DFT results

With rVV10, we obtain for C<sub>16</sub>H<sub>11</sub>IO (P1, #1) a bulk modulus of 13 GPa.
With TPSS, we obtain for BaZnGa<sub>2</sub>Al (I-4m2, #119) a density of states within about 0.2 eV of the Fermi level of 0.335 states/eV per atom.
Calculations on ordered BeS<sub>0.5</sub>Se<sub>0.5</sub> (I-42d, #122) ((100) in-plane biaxial strain of -3%) with PBEsol yield a volume of 14.9 Å³ per atom.
With PBE, we obtain for V2B2C (Cmcm) a lattice constant a of 3.144 Å, a lattice constant b of 17.68 Å and a lattice constant c of 2.950 Å.
With B3LYP, we obtain for chalcopyrite cadmium germanium diarsenide (remark: doubtful: the run may have ended in a false, metastable or unconverged electronic or spin state) a calculated smallest direct gap of 0.175 eV. Measurements on it find a band gap of 0.53 eV (0 K).
Calculations on Se2S (P1) (-3.6% biaxial strain in the (001) plane, other dimensions held) with HSE06+D3 yield a mean electron effective mass of 0.42 electron masses.
Calculations on Nb<sub>7</sub>Sn (I4/mmm, #139) ((110) in-plane biaxial strain of +2.4%) with PBEsol yield a density of states within about 0.2 eV of the Fermi level of 1.191 states/eV per atom, an energy relative to the unstrained cell of 12.48 meV/atom and a mean in-plane stress, positive in tension of 4.312 GPa.
With evGW@r2SCAN, we obtain for K3AsS4 (I-42m) a calculated band gap of 5.42 eV.